Calculated properties

With r2SCAN+rVV10, we obtain for monoclinic C₇H₉N₃O (P2₁/c) an average volume per atom of 9.0 Å³ per atom.
Calculations on monoclinic Sc₄Co₂Sn₅ (P2/m) with r2SCAN yield a Vzz(Co) of 6.30 ×10²¹ V/m², an electric field gradient asymmetry η at the cobalt nucleus of 0.71, a Co quadrupolar coupling magnitude of 64.0 MHz and a highest Co NQR frequency of 13.0 MHz.
With r2SCAN, we obtain for rhombohedral GdTaC₂ (R-3m) a Vzz(Gd) of -6.66 ×10²¹ V/m², an electric field gradient asymmetry η at the gadolinium nucleus of 0.00, a Gd quadrupolar coupling magnitude of 205 MHz, a highest Gd NQR frequency of 102 MHz, a Vzz(Ta) of -7.69 ×10²¹ V/m² and an electric field gradient asymmetry η at the tantalum nucleus of 0.00.
With r2SCAN shifted to the HSE06 gap + SOC, we obtain for tetragonal PbBiO₂At (I4mm) a n(0) of 2.93, a clamped-ion dielectric permittivity ε(∞) of 8.61, a refractive index at a wavelength of 589 nm of 3.10, a zero-frequency electronic birefringence Δn(0) of 0.315, a birefringence at 589 nm of 0.007 and a direct absorption edge (α = 1 μm⁻¹) of 1.14 eV.